Computed values

compound  space group  system  method  density of states within about 0.4 eV of the Fermi energy [states/eV per atom]  DOS spin polarization near EF [%]  total spin magnetic moment of the cell [μ_B]  largest atomic spin magnetic moment [μ_B]
tetragonal Fe2Co3  I4/mmm  Ni substitutional on Co (Ni_Co) (8-fold site), 1 in 15  DFT-PBEsol  0.892  -61.00  51.13  2.703